Computed values

When an ordered monolayer of the sulfonic acid C6H6O3S (R-SO3H → RSO3* + ½ H2, R = phenyl) on adsorbate-free Pt(111) surface (grafting density 5 molecules/nm², 2 per simulation cell) is calculated with BEEF-vdW on rev-vdW-DF2 geometries (remark: not checked against measurements; includes a rearrangement of the surface), the per-molecule reaction energy ΔEr (from the uncoated surface and gaseous reactant, ΔEr < 0 favorable) is -0.16 eV. We ran BEEF-vdW on rev-vdW-DF2 geometries on an ordered monolayer of the amine C6H7N (R-NH2 → RNH2*, R = phenyl) on adsorbate-free Pd(111) surface (grafting density 4.36 molecules/nm², 2 per simulation cell) (remark: not checked against measurements; r2SCAN+rVV10's magnetism here may be an artefact; not every molecule is bonded to the surface) and found that its per-molecule reaction energy ΔEr (from the uncoated surface and gaseous reactant, ΔEr < 0 favorable) is -0.65 eV. When an ordered monolayer of the carboxylic acid C13H23F3O2 (R-COOH → RCOO* + H*, R = 12,12,12-trifluorododecyl, H* on a surface anion) on bare (10-10) surface of GaN (grafting density 3.04 molecules/nm², 1 per simulation cell) is calculated with rev-vdW-DF2 (remark: not checked against measurements), the per-molecule reaction energy ΔEr (from the uncoated surface and gaseous reactant, ΔEr < 0 favorable) is -4.35 eV and the energy change per unit area on reaction of the gas with the uncoated surface (negative if energy is released) is -13.2 eV/nm². We ran optB88-vdW on rev-vdW-DF2 geometries on an ordered monolayer of the alkyne C20H38 (R-C≡CH → RCC* + ½ H2, R = octadecyl) on adsorbate-free Co(0001) surface (grafting density 4.76 molecules/nm², 1 per simulation cell) (remark: not checked against measurements) and found that its per-molecule reaction energy ΔEr (from the uncoated surface and gaseous reactant, ΔEr < 0 favorable) is -3.92 eV. We ran optB88-vdW on rev-vdW-DF2 geometries on an ordered monolayer of the thiol C4H10S (R-SH → RS* + ½ H2, R = butyl) on bare β-Mo2N(001) (grafting density 5.54 molecules/nm², 1 per simulation cell) (remark: not checked against measurements; r2SCAN+rVV10's magnetism here may be an artefact; the uncoated surface has a lower, rebuilt form) and found that its per-molecule reaction energy ΔEr (from the uncoated surface and gaseous reactant, ΔEr < 0 favorable) is -2.36 eV. We ran BEEF-vdW on rev-vdW-DF2 geometries on an ordered monolayer of the carboxylic acid C19H38O2 (R-COOH → RCOO* + ½ H2, R = octadecyl) on bare ZrN(100) (3.82 molecules per nm², 2 per cell) (remark: not checked against measurements) and found that its per-molecule reaction energy ΔEr (from the uncoated surface and gaseous reactant, ΔEr < 0 favorable) is -4.08 eV and its work function of the bare surface is 2.70 eV. We ran rev-vdW-DF2 on an ordered monolayer of the phosphonic acid C10H6F17O3P (R-PO(OH)2 → RPO3H* + H*, R = 1H,1H,2H,2H-perfluorodecyl, H* on a surface anion) on rutile GeO2, clean (110) surface (grafting density 2.24 molecules/nm², 2 per simulation cell) (remark: not checked against measurements; sensitive to the slab's thickness; protons moved, so the layer isn't quite the equation's product) and found that its per-molecule reaction energy ΔEr (from the uncoated surface and gaseous reactant, ΔEr < 0 favorable) is -3.66 eV and its energy change per unit area on reaction of the gas with the uncoated surface (negative if energy is released) is -8.2 eV/nm². We ran rev-vdW-DF2 on an ordered monolayer of the amine C18H39N (R-NH2 → RNH2*, R = octadecyl) on adsorbate-free Rh(111) surface (grafting density 5.36 molecules/nm², 1 per simulation cell) (remark: not checked against measurements) and found that its per-molecule reaction energy ΔEr (from the uncoated surface and gaseous reactant, ΔEr < 0 favorable) is -2.34 eV, its energy change per unit area on reaction of the gas with the uncoated surface (negative if energy is released) is -12.5 eV/nm² and its work function of the bare surface is 5.46 eV. We ran rev-vdW-DF2 on an ordered monolayer of the amine C12H27N (R-NH2 → RNH2*, R = dodecyl) on bare m-ZrO2(001) surface (grafting density 3.73 molecules/nm², 1 per simulation cell) (remark: not checked against measurements; the surface may rebuild to a lower form) and found that its per-molecule reaction energy ΔEr (from the uncoated surface and gaseous reactant, ΔEr < 0 favorable) is -2.36 eV and its energy change per unit area on reaction of the gas with the uncoated surface (negative if energy is released) is -8.8 eV/nm². We ran BEEF-vdW on rev-vdW-DF2 geometries on an ordered monolayer of the phosphonic acid C7H9O3P (R-PO(OH)2 → RPO3H* + ½ H2, R = benzyl) on adsorbate-free Al(111) surface (grafting density 4.15 molecules/nm², 2 per simulation cell) (remark: not checked against measurements; a thicker slab binds a little more weakly) and found that its per-molecule reaction energy ΔEr (from the uncoated surface and gaseous reactant, ΔEr < 0 favorable) is -2.38 eV. When an ordered monolayer of C6H6O (R-OH → RO* + ½ H2, R = phenyl) on adsorbate-free Ru(0001) surface (grafting density 4.54 molecules/nm², 2 per simulation cell) is calculated with optB88-vdW on rev-vdW-DF2 geometries (remark: not checked against measurements), the per-molecule reaction energy ΔEr (from the uncoated surface and gaseous reactant, ΔEr < 0 favorable) is -1.12 eV. When an ordered monolayer of the carboxylic acid C7H5F9O2 (R-COOH → RCOO* + ½ H2, R = 1H,1H,2H,2H-perfluorohexyl) on bare (110) surface of NiAl (grafting density 2.47 molecules/nm², 2 per simulation cell) is calculated with BEEF-vdW on rev-vdW-DF2 geometries (remark: not checked against measurements), the per-molecule reaction energy ΔEr (from the uncoated surface and gaseous reactant, ΔEr < 0 favorable) is -1.79 eV and the work function of the bare surface is 4.89 eV. We ran rev-vdW-DF2 on an ordered monolayer of C6H6O (R-OH → RO* + H*, R = phenyl, H* on a surface anion) on rutile TiO2, clean (110) surface (grafting density 5.23 molecules/nm², 2 per simulation cell) (remark: not checked against measurements; sensitive to the slab's thickness; not every molecule is bonded to the surface; protons moved, so the layer isn't quite the equation's product) and found that its per-molecule reaction energy ΔEr (from the uncoated surface and gaseous reactant, ΔEr < 0 favorable) is -1.09 eV and its energy change per unit area on reaction of the gas with the uncoated surface (negative if energy is released) is -5.7 eV/nm². We ran optB88-vdW on rev-vdW-DF2 geometries on an ordered monolayer of the carboxylic acid C3H6O2 (R-COOH → RCOO* + H*, R = ethyl, H* on a surface anion) on uncovered (10-10) surface of hexagonal wurtzite-type ZnO (grafting density 2.98 molecules/nm², 1 per simulation cell) (remark: not checked against measurements) and found that its per-molecule reaction energy ΔEr (from the uncoated surface and gaseous reactant, ΔEr < 0 favorable) is -2.62 eV. When an ordered monolayer of the phosphonic acid C11H25O4P (R-PO(OH)2 → RPO3H* + ½ H2, R = 11-hydroxyundecyl) on bare (100) surface of TiN (grafting density 4.48 molecules/nm², 2 per simulation cell) is calculated with optB88-vdW on rev-vdW-DF2 geometries (remark: not checked against measurements), the per-molecule reaction energy ΔEr (from the uncoated surface and gaseous reactant, ΔEr < 0 favorable) is -4.63 eV. We ran rev-vdW-DF2 on an ordered monolayer of the sulfonic acid C6H6O3S (R-SO3H → RSO3* + H*, R = phenyl, H* on a surface anion) on bare tetragonal SrTiO3(001), TiO2-ended (grafting density 4.95 molecules/nm², 3 per simulation cell) (remark: not checked against measurements) and found that its per-molecule reaction energy ΔEr (from the uncoated surface and gaseous reactant, ΔEr < 0 favorable) is -2.14 eV and its energy change per unit area on reaction of the gas with the uncoated surface (negative if energy is released) is -10.6 eV/nm². We ran BEEF-vdW on rev-vdW-DF2 geometries on an ordered monolayer of the alkene C12H7F17 (Ge-H* + R-CH=CH2 → Ge-CH2CH2R*, R = 1H,1H,2H,2H-perfluorodecyl) on Ge(111), with one H on each top Ge atom (3.61 molecules per nm², 2 per cell) (remark: not checked against measurements) and found that its per-molecule reaction energy ΔEr (from the uncoated surface and gaseous reactant, ΔEr < 0 favorable) is -1.88 eV. When an ordered monolayer of the phosphonic acid C2H7O3P (R-PO(OH)2 → RPO3H* + H*, R = ethyl, H* on a surface anion) on bare (10-10) surface of AlN (grafting density 3.24 molecules/nm², 1 per simulation cell) is calculated with BEEF-vdW on rev-vdW-DF2 geometries (remark: not checked against measurements; protons moved, so the layer isn't quite the equation's product), the per-molecule reaction energy ΔEr (from the uncoated surface and gaseous reactant, ΔEr < 0 favorable) is -6.37 eV. We ran r²SCAN+rVV10 on rev-vdW-DF2 geometries on an ordered monolayer of the silanetriol C6H3F5O3Si (O-H* + R-Si(OH)3 → O-Si(OH)2R* + H2O, R = pentafluorophenyl) on hydroxylated (0001) surface of α-Al2O3 with a bridging OH coverage of 15.3 per nm² (grafting density 3.41 molecules/nm², 2 per simulation cell) (remark: not checked against measurements; the silanes aren't cross-linked) and found that its per-molecule reaction energy ΔEr (from the uncoated surface and gaseous reactant, ΔEr < 0 favorable) is -0.44 eV. We ran BEEF-vdW on rev-vdW-DF2 geometries on an ordered monolayer of the amine C4H11N (R-NH2 → RNH2*, R = butyl) on adsorbate-free Cu(110) surface (grafting density 5.58 molecules/nm², 1 per simulation cell) (remark: not checked against measurements; a thicker slab binds a little more weakly) and found that its per-molecule reaction energy ΔEr (from the uncoated surface and gaseous reactant, ΔEr < 0 favorable) is -0.64 eV. We ran r²SCAN+rVV10 on rev-vdW-DF2 geometries on an ordered monolayer of the alkyne C10H18 (Si-H* + R-C≡CH → Si-CH=CHR*, R = octyl) on H-passivated Si(110) surface with one H per top-layer Si (grafting density 4.79 molecules/nm², 2 per simulation cell) (remark: not checked against measurements) and found that its per-molecule reaction energy ΔEr (from the uncoated surface and gaseous reactant, ΔEr < 0 favorable) is -2.65 eV. When an ordered monolayer of the carboxylic acid C13H10O2 (R-COOH → RCOO* + ½ H2, R = biphenyl-4-yl) on bare Au(111) (3.43 molecules per nm², 1 per cell) is calculated with r²SCAN+rVV10 on rev-vdW-DF2 geometries (remark: not checked against measurements; without the herringbone reconstruction), the per-molecule reaction energy ΔEr (from the uncoated surface and gaseous reactant, ΔEr < 0 favorable) is -0.44 eV and the work function of the bare surface is 5.28 eV. When an ordered monolayer of the carboxylic acid C11H5F17O2 (R-COOH → RCOO* + ½ H2, R = 1H,1H,2H,2H-perfluorodecyl) on adsorbate-free W(110) surface (grafting density 2.36 molecules/nm², 1 per simulation cell) is calculated with r²SCAN+rVV10 on rev-vdW-DF2 geometries (remark: not checked against measurements; a carboxylate has bent over, and binds through its carbon too), the per-molecule reaction energy ΔEr (from the uncoated surface and gaseous reactant, ΔEr < 0 favorable) is -3.15 eV. When an ordered monolayer of the phosphonic acid C12H11O3P (R-PO(OH)2 → RPO3H* + ½ H2, R = biphenyl-4-yl) on bare (110) surface of RuAl (grafting density 3.99 molecules/nm², 2 per simulation cell) is calculated with BEEF-vdW on rev-vdW-DF2 geometries (remark: not checked against measurements; r2SCAN+rVV10's magnetism here may be an artefact), the per-molecule reaction energy ΔEr (from the uncoated surface and gaseous reactant, ΔEr < 0 favorable) is -2.00 eV and the work function of the bare surface is 4.91 eV. When an ordered monolayer of C6H6O (R-OH → RO* + ½ H2, R = phenyl) on adsorbate-free Mo(110) surface (grafting density 3.58 molecules/nm², 1 per simulation cell) is calculated with optB88-vdW on rev-vdW-DF2 geometries (remark: not checked against measurements; a ring has leant over, and binds through its carbons), the per-molecule reaction energy ΔEr (from the uncoated surface and gaseous reactant, ΔEr < 0 favorable) is -1.98 eV. We ran optB88-vdW on rev-vdW-DF2 geometries on an ordered monolayer of the thiol C7H8S (R-SH → RS* + H*, R = benzyl, H* on a surface anion) on bare m-HfO2(001) surface (grafting density 3.79 molecules/nm², 2 per simulation cell) (remark: not checked against measurements; the surface may rebuild to a lower form) and found that its per-molecule reaction energy ΔEr (from the uncoated surface and gaseous reactant, ΔEr < 0 favorable) is -2.01 eV. We ran rev-vdW-DF2 on an ordered monolayer of the amine C10H6F17N (R-NH2 → RNH2*, R = 1H,1H,2H,2H-perfluorodecyl) on adsorbate-free Re(0001) surface (grafting density 3.05 molecules/nm², 1 per simulation cell) (remark: not checked against measurements) and found that its per-molecule reaction energy ΔEr (from the uncoated surface and gaseous reactant, ΔEr < 0 favorable) is -1.68 eV, its energy change per unit area on reaction of the gas with the uncoated surface (negative if energy is released) is -5.1 eV/nm² and its work function of the bare surface is 5.26 eV. When an ordered monolayer of the carboxylic acid C7HF5O2 (R-COOH → RCOO* + ½ H2, R = pentafluorophenyl) on adsorbate-free Ag(111) surface (grafting density 3.47 molecules/nm², 2 per simulation cell) is calculated with r²SCAN+rVV10 on rev-vdW-DF2 geometries (remark: not checked against measurements), the per-molecule reaction energy ΔEr (from the uncoated surface and gaseous reactant, ΔEr < 0 favorable) is -1.03 eV and the work function of the bare surface is 4.53 eV. We ran BEEF-vdW on rev-vdW-DF2 geometries on an ordered monolayer of the amine C8H19N (R-NH2 → RNH2*, R = octyl) on rutile SnO2, clean (110) surface (grafting density 4.66 molecules/nm², 2 per simulation cell) (remark: not checked against measurements; sensitive to the slab's thickness; not every molecule is bonded to the surface) and found that its per-molecule reaction energy ΔEr (from the uncoated surface and gaseous reactant, ΔEr < 0 favorable) is -1.55 eV. When an ordered monolayer of the amine C8H19N (R-NH2 → RNH2*, R = octyl) on bare TiC(100) (4.29 molecules per nm², 2 per cell) is calculated with rev-vdW-DF2 (remark: not checked against measurements), the per-molecule reaction energy ΔEr (from the uncoated surface and gaseous reactant, ΔEr < 0 favorable) is -1.42 eV, the energy change per unit area on reaction of the gas with the uncoated surface (negative if energy is released) is -6.1 eV/nm² and the work function of the bare surface is 4.70 eV. When an ordered monolayer of the amine C8H19N (R-NH2 → RNH2*, R = octyl) on adsorbate-free Ti(0001) surface (grafting density 3.85 molecules/nm², 2 per simulation cell) is calculated with rev-vdW-DF2 (remark: not checked against measurements; r2SCAN+rVV10's magnetism here may be an artefact; without spin, though the layer may be magnetic), the per-molecule reaction energy ΔEr (from the uncoated surface and gaseous reactant, ΔEr < 0 favorable) is -1.73 eV and the energy change per unit area on reaction of the gas with the uncoated surface (negative if energy is released) is -6.6 eV/nm². We ran BEEF-vdW on rev-vdW-DF2 geometries on an ordered monolayer of the carboxylic acid C12H24O2 (R-COOH → RCOO* + ½ H2, R = undecyl) on bare Ni(111) (3.85 molecules per nm², 1 per cell) (remark: not checked against measurements) and found that its per-molecule reaction energy ΔEr (from the uncoated surface and gaseous reactant, ΔEr < 0 favorable) is -1.36 eV and its work function of the bare surface is 5.28 eV.